compound	symmetry	system	functional	remark	result
SnCl2·H2O	P212121, #19	-	r²SCAN+rVV10	-	bulk modulus K 15 GPa
Pd3PbH	Pm-3m, #221	-	r²SCAN	-	net spin moment 0.00 μB per atom
Tl3MoO4(HTeO3)·2H2O	P1, #1	-	r²SCAN+rVV10	-	formation energy -1.24 eV/atom
ilmenite-type TiSnO3	-	-	optB86b-vdW	-	net spin moment 0.00 μB per atom
CrSiP	C2/m, #12	-	r²SCAN	-	ω_max(Γ) without LO-TO splitting 520 cm⁻¹; lowest optical phonon frequency 192 cm⁻¹; phonon ω_rms 302 cm⁻¹
monoclinic Rb2KLuF6	-	-	r²SCAN	-	static dielectric constant 7.3
W2O3(BO3)2	Pc, #7	-	r²SCAN	-	net spin moment 0.00 μB per atom
Ra3Hg2	P4/mbm, #127	-	r²SCAN	-	computed band-gap energy 0.00 eV
Na2PdCl4	P4/mmm	-	r²SCAN, of the electrons alone, at long wavelengths	-	optical birefringence 0.181; refractive index 1.736
Sc2H3	Pn-3m, #224	-	PBEsol	-	volume per atom 10.5 A^3/atom
KPd2H4	I4/mmm, #139	-	r²SCAN+rVV10	-	formation energy -0.04 eV/atom
LiLaPo2	R-3m, #166	temperature: 300	self-consistent phonons (a learned potential corrected by PBEsol, on DFT's structure as the potential relaxed it when warm)	-	lowest static phonon frequency in the supercell at 300 K from SCPH with a PBEsol-corrected machine-learning potential 14 cm⁻¹; static frequency ω of the lowest-lying unit-cell-doubling phonon at T = 300 K by SCPH on a PBEsol-corrected potential 21 cm⁻¹; lowest static ω_opt(Γ) (SCPH, 300 K, PBEsol-corrected potential) 64 cm⁻¹; degree of anharmonicity σ at 300 K from SCPH, as relaxed with a machine-learning potential corrected to PBEsol 0.34; average atomic volume at 300 K calculated within SCPH on a PBEsol-corrected potential 33.04 A^3/atom; phonon free energy F_ph (300 K, SCPH, PBEsol-corrected machine-learning force field) -67.9 meV per atom
TlGaSe2	I4/mcm	-	r²SCAN+rVV10	-	net spin moment 0.00 μB per atom
cesium zinc phosphate	Pnma, #62	-	r²SCAN	-	mass density 4.12 g/cc; formation energy with respect to competing phases 15 meV per atom; cohesive energy per atom 4.72 eV/atom
rock-salt barium sulfide	-	gap: HSE06	the Bethe-Salpeter equation (on r²SCAN's bands, from HSE06's gap)	-	first optically allowed excitonic transition energy (using the HSE06 bandgap) 2.97 eV
LiGaTeS	Pna21	-	r²SCAN	-	volume per atom 24.6 A^3/atom
BaPtBi	P63/mmc, #194	-	r²SCAN	-	volume per atom 31.4 A^3/atom
α-hafnium nitride bromide	-	-	derived from perturbation theory for the dielectric response (r²SCAN)	-	in-plane birefringence 0.142
Rb2LiRhBr6	P-3m1, #164	-	r²SCAN+rVV10	-	static dielectric constant 7.4
Li3CoF6	Pna21, #33	-	r²SCAN+U	-	volume per atom 9.9 A^3/atom
Sc3PdC4	Immm, #71	-	r²SCAN	-	volume per atom 11.8 A^3/atom
LiTaS2	R3m, #160	-	r²SCAN	-	net spin moment 0.00 μB per atom
LiAsTe2	R-3m, #166	-	r²SCAN, averaged at 300 K	-	⟨m_h*⟩ 0.34 m₀
KGe7As8P3	Pmc21, #26	-	r²SCAN+rVV10	without LO-TO splitting	highest Γ-point phonon frequency 377 cm⁻¹